formula; space group; functional; result
C17H14BrMnN2O4S; P-1; r2SCAN+rVV10; mean atomic volume 10.9 Å^3/atom
Ta6VMo5; Immm; r2SCAN; "plasma frequency ωp 5.24 eV; vF,rms 5.37 ×10⁵ m/s; ρ·λ 10.5 ×10⁻¹⁶ Ω m²; smallest intraband plasma frequency 5.09 eV; maximum plasma frequency 5.44 eV; resistivity × MFP along the best axis 9.68 ×10⁻¹⁶ Ω m²"